| Crystal | Case | Method | Remark | Result |
|---|---|---|---|---|
| ZnSe | Se-on-Zn antisite (Se(Zn)), charge 0, atom: Se with 3 Se at 2.56 Å, part of the defect | PBEsol ΔSCF on r2SCAN geometries | such values missed their lab check, which had only other elements | Se 3d BE shift vs. pristine crystal 0.45 eV |
| 2H-MoS₂ | Se dopant on a S site paired with a Re dopant on a Mo site (Se(S)–Re(Mo)), 2H polytype, at the measured lattice, charge -1, atom: Se with 2 Mo at 2.52 to 2.56 Å, 1 Re at 2.54 Å and 7 S at 3.01 to 3.23 Å, part of the defect | PBEsol ΔSCF on r2SCAN geometries | such values missed their lab check, which had only other elements | Se 3d binding energy minus that of selenium substituting for sulfur in charge state 0 -0.38 eV |
| InP | Se dopant on a P site paired with a P-on-In antisite (Se(P)–P(In)), charge +1, atom: Se with 3 In at 2.61 to 2.62 Å and 1 P at 3.12 Å, part of the defect | r2SCAN ΔSCF | such values missed their lab check, which had only other elements; one k-point can split like atoms by about 0.3 eV | Se 3d binding energy minus that of selenium substituting for phosphorus in charge state +1 -0.83 eV; Se 3d BE shift due to initial-state effects, relative to the Se-on-P defect at q = +1 -0.89 eV; final-state screening term in ΔEB(Se 3d) relative to Se_P(q = +1) 0.06 eV |